{"compound": "amorphous SiO2 with 4.1 OH/nm²", "system": "band of the symmetric N-C stretch of CH3 bonded to N (mixed with the rock of CH3 bonded to N; Si-N stretch of N bonded to two C and Si; the higher in wavenumber of 2 such; one mode per cell) at the reacting site after the step O-H* + SiMe2(NMe2)2 → O-SiMe(NMe2)2* + CH4, A_cell = 1.5 nm²", "method": "r²SCAN+rVV10", "remark": "not checked against measurements; one small patch, and a learned potential made the glass; the product may have lower forms", "absolute IR intensity A per cell (E-field perpendicular to the surface) [km/mol]": 4.3}
{"compound": "H/Si(110) (H-capped everywhere but the reacting site)", "system": "band of the symmetric C-H stretch of CH3 bonded to Si (one mode per cell) at the reacting site after the step SiH3CH3(g) → SiH2CH3* + H* (at two bonded surface atoms (bare Ge and bare Ge)), A_cell = 1.3 nm²", "method": "GGA-PBEsol", "remark": "not checked against measurements; the product may have lower forms", "absolute IR intensity A per cell (E-field perpendicular to the surface) [km/mol]": 0.9}
{"compound": "HfO2(-111) (monoclinic, hydroxylated, terminal OH 2.3/nm², bridging OH 2.3/nm²)", "system": "band of the Hf-O stretch of OH bonded to two Hf (the lower in wavenumber of 2 such; one mode per cell) at the reacting site after the step O-HfCl3* + H2O → O-HfCl2(OH)* + HCl (earlier: HfCl4 binds at O-H and loses Cl as HCl), A_cell = 1.3 nm²", "method": "GGA-PBEsol", "remark": "not checked against measurements; the product may have lower forms; less sure, as it couples to atoms that were held; rough, from few k-points", "infrared intensity per cell, sum of the two in-plane polarizations [km/mol]": 120}
{"compound": "clean (110) surface of molybdenum", "system": "band of the in-plane vibration of H bonded to three Mo (the higher in wavenumber of 2 such; one mode per cell) at the reacting site before the step NMe2* + H* → HNMe2 (earlier: HNMe2 dissociates at a bond to H), A_cell = 1.1 nm²", "method": "r²SCAN+rVV10", "remark": "not checked against measurements", "absolute IR intensity A per cell (E-field perpendicular to the surface) [km/mol]": 0.0}
{"compound": "amorphous InGaZnO4 with 6.9 OH/nm²", "system": "band of the antisymmetric W-F stretch of F bonded to W (the higher in wavenumber of 2 such; one mode per cell) at the reacting site before the step O-WF5* + H2O → O-WF4(OH)* + HF (earlier: WF6 binds at O-H and loses F as HF), A_cell = 1.2 nm²", "method": "rev-vdW-DF2", "remark": "not checked against measurements; one small patch, and a learned potential made the glass; less sure, as it couples to atoms that were held", "absolute IR intensity A per cell (E-field perpendicular to the surface) [km/mol]": 2.7}
{"compound": "β-Si3N4(0001) with 6.0 NH2/nm² and 6.0 NH/nm²", "system": "band of the antisymmetric N-H stretch of weakly hydrogen-bonded NH2 bonded to Hf and Si (2 modes per cell) at the reacting site after the step N-HfCl3* + N2H4 → N-HfCl2(NHNH2)* + HCl (earlier: HfCl4 binds at N-H and loses Cl as HCl), A_cell = 1.5 nm²", "method": "GGA-PBEsol", "remark": "not checked against measurements; the product may have lower forms; rough, from few k-points", "infrared intensity per cell, sum of the two in-plane polarizations [km/mol]": 200}
{"compound": "Ru(0001), with a quarter layer of O in hcp hollows (2×2)", "system": "band of the bend of CH bonded to two C and Ru (mixed with the C-C stretch of CH bonded to two C and Ru; the 2nd highest in wavenumber of 7 such; 2 modes per cell) at the reacting site after the step RuCp2 → Ru(C5H5)* + C5H5*, A_cell = 1.0 nm²", "method": "GGA-PBEsol", "remark": "not checked against measurements; the product may have lower forms", "absolute IR intensity A per cell (E-field perpendicular to the surface) [km/mol]": 0.0}